Calculated properties

formula; case; method; remark; transition level above valence band of 4H-SiC (0/-1) [eV]
H_i near the interface of nitrided SiO2 with polar-face 4H-SiC; 3.5 Å into the amorphous SiO2 from interface 1, the Si face, (0001), of 4H-SiC against nitrided SiO2, bonded to 1 O at charge +1, bonded to 1 Si at charge -1; HISS; "one site in one model; a metastable level in HSE06; the same calculation in HSE06 missed its lab check"; 2.14